Calculated properties

* Li3LaN2 in Ia-3, No. 206, ion: Li, by: vacancy, directions: 3: a search for hops corrected in HSE06 (with a learned potential, which alone relaxed some or all structures) migration barrier for Li by vacancies in all three directions, by HSE06 0.05 eV
* Ba2CaSc4In3O2 in I4/mmm, No. 139: r2SCAN density 4.95 g/cm³, energy above competing phases 60 meV/atom, cohesive energy 4.30 eV/atom, states at Fermi level 0.49 per eV per atom
* double perovskite Sr2ZnIrO6 in P2_1/c, No. 14: r2SCAN net magnetic moment 0.0 μB/atom
* Y5Ni3 in Cmcm, No. 63: r2SCAN (remark: the magnetic order is undecided) net magnetic moment 0.1 μB/atom
* HfGeSi in Cmcm, No. 63, (021)-oriented surface: r2SCAN (remark: on (021), next to Hf and Si) barrier to splitting gaseous H2 in r2SCAN 0.36 eV, transition-state energy for splitting H2 in r2SCAN 0.36 eV
* Mg2MnGeO6 in R3, No. 146: r2SCAN+U shear modulus 120 GPa, Young's modulus 300 GPa
* Ti2Cd2B3 in P-3m1, No. 164, (10-10)-oriented surface: PET-MAD, on structures that it relaxed and DFT didn't (remark: on (10−10), with the saddle 0.33 eV below the gas) barrier to splitting gaseous H2 by a learned potential, which relaxed the structures 0.00 eV
* Lu2MgZrN4 in I4/mmm, No. 139: r2SCAN binding energy of a hydrogen-like donor 0.7 meV, orbital radius of a hydrogen-like donor 125.9 Å, static permittivity that screens a point charge 82.2
* BaCaSi in Pnma: HSE06 computed least direct gap 0.64 eV, computed band gap with spin-orbit coupling 0.64 eV
* AgMg2ZnGaTe5 in C2221: r2SCAN+rVV10 formation energy -0.6 eV/atom
* ThGeO in Pmmm, No. 47: r2SCAN volume 19 Å³/atom
* AcVO4 in P2_1/c, No. 14: r2SCAN shear modulus 41 GPa, Young's modulus 109 GPa
* SrZr2N3 in P63/mmc, (10-11) surface: r2SCAN surface energy 1.5 J/m2
* NaLa2FeO6 in P2_1/c, No. 14: r2SCAN+rVV10 bulk modulus 116 GPa
* Mg2RhBeB5 in Pbam, No. 55: r2SCAN density 4.05 g/cm³, energy above competing phases 128 meV/atom, cohesive energy 5.03 eV/atom, states at Fermi level 0.15 per eV per atom
* Cu2Ta4O11 in C2/c, No. 15: HSE06 computed band gap 2.6 eV
* AlTaO4 in Cmmm: HSE06 computed band gap 3.5 eV
* TiTaWC3 in Cmcm: r2SCAN computed band gap 0.0 eV
* double perovskite Sr2NdTaO6: r2SCAN shear modulus 69 GPa, Young's modulus 178 GPa
* anti-CdCl2-type cesium oxide: HSE06+D3 net magnetic moment 0.0 μB/atom
* BeGaAlGeN4 in Pc, No. 7, (010)-oriented surface: r2SCAN surface energy 1.6 J/m2
* Sr(HS2)(SH) in P2_1, No. 4: r2SCAN+rVV10 volume 18 Å³/atom
* Ag3VTe4 in P-43m, No. 215: HSE06 computed least direct gap 1.35 eV, computed band gap with spin-orbit coupling 1.09 eV
* Tl9GaTi3O12 in P1, No. 1: derived from HSE06, and from the study of doping limits (r2SCAN, against HSE06's band edges) span between the two doping limits 0.58 eV